DFT results

crystal & symmetry & theory & remark & energy relative to the I4mm order with 50% unlike pairs [meV/atom] \\
\hline
V5W3Pd4 & Imm2 & r2SCAN+SOC & doubtful: it includes the strain energy of another functional's geometry & -86.02 \\